DFT results

Task: estimate the SevenNet-0 (machine-learned potential) result for Li3ScBi2 (space group P-3m1).
Answer: bulk modulus B 42 GPa

Q: What does GGA-PBEsol give for CrRh2 (space group I4/mmm)?
A: The bulk modulus B is 285 GPa.

Q: What does r²SCAN give for SrHSeBr (space group P63mc)?
A: The bulk modulus B is 20 GPa.

Task: estimate the r²SCAN result for Ti6CrMn5 (space group Cmmm) (remark: doubtful).
Answer: bulk modulus B 80 GPa

Q: What does MACE-MPA-0+D3(BJ) (machine-learned potential) give for ScInO3 (space group Pmn21)?
A: The bulk modulus B is 158 GPa.

Task: estimate the GGA-PBEsol result for Mg6SnO8 (space group Fm-3m).
Answer: bulk modulus B 134 GPa

Q: What does MACE-MPA-0 (machine-learned potential) give for PtSiS (space group Pca21)?
A: The bulk modulus B is 147 GPa.

Task: estimate the r²SCAN result for ZrSb (space group P213).
Answer: bulk modulus B 110 GPa

Task: estimate the GGA-PBEsol result for Cs2NaP (space group P63/mmc).
Answer: bulk modulus B 9 GPa

Q: What does GGA-PBEsol give for Li2CuCl3 (space group I4/mmm)?
A: The bulk modulus B is 46 GPa.

Task: estimate the GGA-PBEsol result for ZrRhGa (space group P-6m2).
Answer: bulk modulus B 161 GPa

Q: What does SevenNet-0 (machine-learned potential) give for BaAl2ZrO6 (space group P4/mmm)?
A: The bulk modulus B is 200 GPa.